compound & functional & remark & log10 of the forward rate constant in s⁻¹ (200 °C) & log10 of the forward rate constant in s⁻¹ (300 °C) & log10 of the forward rate constant in s⁻¹ (400 °C) & log10 of the backward rate constant in s⁻¹ (300 °C, per site at unit coverages) \\
\hline
CCHOH(ads) → CHC(ads) + OH(ads) on Ru(0001) & harmonic transition-state theory on r²SCAN+rVV10//rev-vdW-DF2 & the same calculation in rev-vdW-DF2 missed its lab check on barriers & 6.7 & 7.8 & 8.6 & 0.9 \\
BHF* → BF* + H* on Mo(321) & harmonic transition-state theory on optB88-vdW//rev-vdW-DF2 & the same calculation in rev-vdW-DF2 missed its lab check on barriers & 11.9 & 12.1 & 12.2 & 7.9 \\